Simulation summary

When the band of the symmetric Ru-C stretch of CH bonded to two C and Ru (one mode per cell) at the reacting site after the step O-H* + RuCp2 → O-Ru(C5H5)* + CpH on hydroxylated m-HfO$_{2}$($\bar{1}$11) with 2.3 terminal and 2.3 bridging OH groups per nm² (cell area 1.3 nm²) is calculated with PBEsol (remark: the product may have lower forms), the average interatomic distance in the bonds that stretch is 2.127 angstrom.
When the Va$_\text{N}$–C$_\text{N}$ pair in c-BN (charge +1, spin 1/2, about Cs symmetry, nucleus: B with 3 N at 1.57 Å and 1 C at 1.62 Å, 5.28 Å from the atom with the most spin) is calculated with r2SCAN on HSE06 geometries (remark: in a test radical the isotropic part was over 25% off the all-electron value), the ¹¹B isotropic HFCC is 13.1 MHz and the b(¹¹B) (A∥ = a + 2b) is 2.02 MHz.
When a C atom (in a molecule with no bond to the surface; bonded to H, 2 C and Ru; one of 5 alike) of intact adsorbed (2,4-dimethylpentadienyl)(ethylcyclopentadienyl)ruthenium on β-Si$_{3}$N$_{4}$(0001) surface with 6.0 NH$_{2}$ and 6.0 NH groups per nm² (0.67 nm⁻² coverage) is calculated with r2SCAN on r2SCAN+rVV10 geometries, the C Bader charge (ground state) is -0.11 e, the Bader charge on core-ionised C, counting the hole's positive charge is -1.21 e, the Bader electrons gained by the adsorbate upon core-hole creation (overestimates the charge transfer) is 0.05 and the full span of initial-state C 1s XPS shifts within the set of like atoms (highest − lowest) is 0.30 eV.
We ran rev-vdW-DF2 on the band of the O-H stretch of OH bonded to Ir and Si (one mode per cell) at the reacting site after the step O-H* + Ir(EtCp)(cod) → O-Ir(cod)* + EtCpH (cod = 1,5-cyclooctadiene) on α-cristobalite SiO2(101) with 4.9 single silanols per nm² (1.6 nm² cell) (remark: not checked against measurements; the product may have lower forms) and found that its infrared intensity per cell for polarization perpendicular to the surface is 16 km/mol.
When K diffusing by the vacancy mechanism in cubic intermetallic ScAl (space group Pm$\bar{3}$m, no. 221) (on the Sc sublattice, in a pair with one Sc vacancy) is calculated with RPBE on r2SCAN geometries (remark: the same calculation in r2SCAN missed its lab check; the whole cell distorts, so it may depend on the cell's size; may not be converged with the cell's size; an upper bound), the extrinsic diffusion activation energy (fixed vacancy concentration) is 1.50 eV.
When Mn on Al's site in alpha-Al2O3 (space group R-3c) (charge 0, spin 2, about C1 symmetry, nucleus: Mn with 6 O at 1.88 to 2.08 Å, part of the defect and with the most spin) is calculated with PBEsol on HSE06 geometries (remark: not checked against measurements), the ⁵⁵Mn NQCC (eQV_zz/h) is 68.6 MHz.
We ran LC-ωPBE-D3(BJ)/SMD//B3LYP-D4 with no outer waters on the aqueous ligand substitution [Ta(C$_{2}$O$_{4}$)$_{2}$(OH)$_{2}$(H$_{2}$O)]⁻ + C$_{2}$H$_{2}$O$_{4}$ → [Ta(C$_{2}$O$_{4}$)$_{3}$(H$_{2}$O)$_{2}$]⁻ + H$_{2}$O (ligand, in any protonation state: oxalate) (remark: not checked against measurements, and ωB97M-V/SMD's mean absolute error on binding constants is 9.3 log units) and found that its decadic logarithm of K$_{eq}$ at 25 °C is 0.1.
When gas-phase protolytic ligand exchange between Ti(CH$_{3}$)Cl$_{3}$ and (CH$_{3}$)$_{3}$CNH$_{2}$ forming Ti((CH$_{3}$)$_{3}$CNH)(CH$_{3}$)Cl$_{2}$ and HCl is calculated with transition-state theory with Eckart tunneling on PW6B95-D3(BJ)//ωB97X-D3(BJ) (remark: the same calculation in ωB97M-V missed its lab check on rates), the log10 k$_{HPL}$ at 100 °C (k in cm³/molecule/s) is -23.1, the log10 k$_{HPL}$ at 200 °C (k in cm³/molecule/s) is -21.5, the log10 k$_{HPL}$ at 300 °C (k in cm³/molecule/s) is -20.4 and the log10 k$_{HPL}$ at 400 °C (k in cm³/molecule/s) is -19.6.
When the reaction SiHCl3* → SiHCl2* + Cl* on Si-terminated tetragonal MoSi2(112) precovered with 16.9 Si per nm² (1.24 nm² cell) is calculated with harmonic transition-state theory on RPBE//rev-vdW-DF2 (remark: the surface itself rearranges; the layer rearranges into a lower form than its reference; the layer has a lower arrangement that the search missed; counts from the reactant's rearranged layer; the top may be too high, as its layer is in a higher form than the reactant's; the reactant is unbound in this method, so this means little), the 200 °C forward rate constant, log10(k/s⁻¹) is 5.0, the 300 °C forward rate constant, log10(k/s⁻¹) is 6.3 and the 400 °C forward rate constant, log10(k/s⁻¹) is 7.1.
When a Si atom (in a molecule with no bond to the surface; bonded to O and 3 C) of intact adsorbed SiMe3(OMe) on Si(100)-(2×1), with one OH and one H on each dimer, and every OH on the same side of the row (coverage 0.85 per nm²) is calculated with r2SCAN ΔSCF on r2SCAN+rVV10 geometries (remark: its lab check passed, but had no case like this; the surface is metastable, as it has a lower form), the binding energy E$_{b}$ of the silicon 2p3/2 level with respect to the vacuum level of the surface without adsorbates (calibrated to one measured line) is 106.21 eV, the Si 2p3/2 binding energy shift relative to the substrate peak is 2.64 eV, the initial-state contribution to the Si 2p3/2 core-level shift relative to the substrate peak is 0.51 eV and the Si 2p3/2 XPS shift due to final-state effects, measured from the substrate's own peak is 2.13 eV.
We ran r2SCAN on polar orthorhombic (Pca21) HfO$_{2}$ with Gd on 6.25% of the cation sites and compensating vacancies on 1.56% of the O sites (in-plane lattice fixed to the polar phase's (001) plane at +2% biaxial strain, most stable orientation of this phase, one Hf$_{30}$Gd$_{2}$O$_{63}$ special quasirandom structure) (remark: not checked against measurements; 4f levels left out) and found that its computed E$_{gap}$ (counting any defect levels) is 3.95 eV.
When the Nb$_\text{Zr}$–La$_\text{Zr}$ pair in monoclinic ZrO$_{2}$ (charge +1, spin 1/2, about C1 symmetry, nucleus: Zr with 7 O at 2.01 to 2.50 Å, 2.21 Å from the atom with the most spin) is calculated with r2SCAN on HSE06 geometries (remark: a lower, rearranged state exists), the e²qQ/h (⁹¹Zr) is -54.1 MHz and the Voronoi spin population of the atom is -0.014 electrons.